Crystal  Space group  Method  Remark  Net moment [μB/atom]
tetragonal ZnMnN2  I-42d  r²SCAN  -  0.8
tetragonal Ti2Ir2Al  I4/mmm  r²SCAN  -  0.0
trigonal LiTl3Br6  P-3m1  r2SCAN+rVV10  -  0.0
rhombohedral Gd4PdTe4  R3m  r²SCAN  -  0.0
SiO2  I4132  PBE  -  0.0
monoclinic Ag5Cu3S4  C2/m  r2SCANh  -  0.0
cubic KNa2Bi  Fm-3m  PBE  -  0.0
C2N2S2  P21212  r2SCAN+D4  -  0.0
monoclinic rubidium dititanate  C2/m  r²SCAN  -  0.0
ZnPdCl6  R3  r2SCAN+rVV10  -  0.0
tetragonal Be2UZrN4  I-4  r²SCAN  -  0.2
orthorhombic Pb2OICl  Cmme  r2SCAN+rVV10  -  0.0
rhombohedral Sc2CuAl3  R-3m  r²SCAN  -  0.0
TiReO4  C2/m  r²SCAN  -  0.0
CuAu-I GaAlAs2  -  r²SCAN  -  0.0
olivine-type Mg2SiS4  -  r2SCANh  -  0.0
monoclinic CsMo2FeAs3  P21/m  r2SCAN+rVV10  the magnetic order is undecided  0.0
monoclinic Si3O5(OH)2  C2  r²SCAN  -  0.0
tetragonal TiMnCo2Sb2  P-4m2  PBE  -  0.5
trigonal Zr2CH  P3m1  r²SCAN  -  0.2
Ta4RhB4  Immm  PBE  -  0.0
cubic Rh2ZrAl  Fm-3m  r²SCAN  -  0.0
orthorhombic cobalt(III) oxyhydroxide  Pmn21  r2SCAN+U  -  0.0
orthorhombic MoPt2Si3  Pmc21  r²SCAN  -  0.0
cubic LiNi6CoO8  Fm-3m  r2SCAN+U  -  0.0
rhombohedral SnGe4Te5  R3m  PBEsol  -  0.0
cubic Cs2AgTcBr6  Fm-3m  r²SCAN  -  0.2
Cu3SbS4  Pmn21  r²SCAN  -  0.0
orthorhombic K2NaYBi2  Ibam  r2SCAN+rVV10  -  0.0
trigonal HfAsPS2  P3m1  r2SCAN+rVV10  -  0.0
orthorhombic TlFeBr3  Pnma  r2SCAN+U  -  0.0
Ta2S3  P-31m  r2SCAN+rVV10  -  0.0